We ran GFN1-xTB (tight binding) on Pt8 Re1 (I4/mmm, no. 139) and found that its volume is 17.3 Å³/atom.

When Co3 Fe6 Ge1 Si2 (C2/m, no. 12) is calculated with PET-OMat-S (machine-learned potential), the volume is 11.4 Å³/atom.